{"compound": "MgIn2Se3S", "space_group": "No. 1", "method": "r²SCAN", "formation energy per atom [eV/atom]": -0.95}
{"compound": "Ti4CuZn", "space_group": "No. 123", "method": "OFR2", "formation energy per atom [eV/atom]": -0.15}